Simulation summary

formula & symmetry & system & theory & remark & isotropic hyperfine coupling constant of ¹⁷⁷Hf [MHz] & ¹⁷⁷Hf dipolar HFC A$_{dip}$ (A∥ = A$_{iso}$ + 2A_dip) [MHz] \\
\hline
monoclinic hafnium oxide & - & ($\mathrm{H_{i}}$ + $\mathrm{Y_{Hf}}$) complex, charge -1, spin 1/2, about C1 symmetry, nucleus: Hf with 7 O at 2.05 to 2.23 Å, 3.34 Å from the atom with the most spin & r²SCAN on HSE06 geometries & hardly checked against measurements for such a metal; this charge is never the stable one; the orbital term is left out, and may be large; the isotropic part lacks core polarization & 12.4 & -0.85 \\
HZO (HfZrO$_{4}$) & No. 7 & ($\mathrm{Ta_{Hf}}$ + $\mathrm{F_{O}}$) complex, polar orthorhombic phase, Hf and Zr in alternate (001) planes, charge -1, spin 1/2, on the O site with 2 Hf and 2 Zr at a mean 2.19 Å, about C1 symmetry, nucleus: Hf with 7 O at 2.09 to 2.29 Å, 3.32 Å from the atom with the most spin & r²SCAN on HSE06 geometries & hardly checked against measurements for such a metal; this charge is never the stable one; the isotropic part lacks core polarization & -9.03 & 1.52 \\